Computed values

When a 2D form of rhombohedral ordered GaTe<sub>0.5</sub>S<sub>0.5</sub> in R3m, #160 (2 layers) is calculated with PET-OMat-S+D3(BJ) (machine-learned potential), the cleavage energy is 0.31 J/m².